DFT results

[PBEsol Born charges] otherwise H-covered Si(110), cell's unreacted Si-H bonds (8, held in place) around the step SiH3Cl(g) → SiH3* + Cl* (at two bonded surface atoms (bare Si and bare Si)), 1.3 nm² cell (remark: not checked against measurements; rough, from few k-points): total stretching-mode intensity IIR before the reaction step (surface-normal field) = 60 km/mol
[PBEsol Born charges] α-cristobalite SiO2(101) with 4.9 single silanols per nm², cell's unreacted O-H bonds (1, held in place) around the step O-H* + MoOCl4 → O-MoOCl3* + HCl, 1.6 nm² cell (remark: not checked against measurements; rough, from few k-points): total stretching-mode intensity IIR before the reaction step (surface-normal field) = 2 km/mol
[PBEsol Born charges] β-Si₃N₄(0001) surface terminated with 6.0 NH₂ and 6.0 NH per nm², cell's unreacted N-H bonds (19, held in place) around the step N-H* + SiMe3(NMe2) → N-SiMe2(NMe2)* + CH4, cell covering 1.5 square nanometres (remark: not checked against measurements; the product may have lower forms; rough, from few k-points): total IR absorption intensity of these bonds' stretches in the step's product state (E-field along the surface normal) = 197 km/mol
[PBEsol Born charges] otherwise H-terminated Ge(110), cell's unreacted Ge-H bonds (8, held in place) around the step H2S(g) → SH* + H* (at two bonded surface atoms (bare Ge and bare Ge)), cell covering 1.4 square nanometres (remark: not checked against measurements; the product may have lower forms; rough, from few k-points): total IR absorption intensity of these bonds' stretches in the step's product state (E-field along the surface normal) = 113 km/mol